Calculated properties

[PET-MAD-S 1.6 (machine-learned potential)] TaP2 in P6/mmm (remark: doubtful: it relaxed to a cell whose proportions differ from the given one's by over 8%): lowest ω_opt(Γ) (< 0 if imaginary) = -175.0 cm-1
[PET-OMAD-S (machine-learned potential)] Na₂PtS₂ in Immm, no. 71: lowest ω_opt(Γ) (< 0 if imaginary) = 85.44 cm-1
[rev-vdW-DF2] Al₃BN₄ in P4̄3m, no. 215: lowest ω_opt(Γ) (< 0 if imaginary) = 334.4 cm-1
[DFT-PBEsol] Ti₂InAl in I4̄m2, no. 119: lowest ω_opt(Γ) (< 0 if imaginary) = 143.3 cm-1, phonon contribution to the basal-plane electrical resistivity at 300 K = 37.78 μΩ-cm, e-ph resistivity at 300 K (I ∥ c) = 25.38 μΩ-cm, electron-phonon coupling strength λ = 0.155, conduction-electron mean free path at 300 K = 9.742 nm
[SevenNet-0 (machine-learned potential)] Nb₂AgC in R3̄m, no. 166: lowest ω_opt(Γ) (< 0 if imaginary) = 69.17 cm-1
[DFT-PBEsol] YNi₄Sn in Cmmm, no. 65: lowest ω_opt(Γ) (< 0 if imaginary) = 84.79 cm-1
[MACE-MPA-0+D3(BJ) (machine-learned potential)] epsilon-InSe in P-6m2, +1.5% uniaxial strain along [11-20], other dimensions held: lowest ω_opt(Γ) (< 0 if imaginary) = 16.60 cm-1
[PET-MAD-S 1.6 (machine-learned potential)] Ag₂ZnIn in R3m, no. 160: lowest ω_opt(Γ) (< 0 if imaginary) = 79.66 cm-1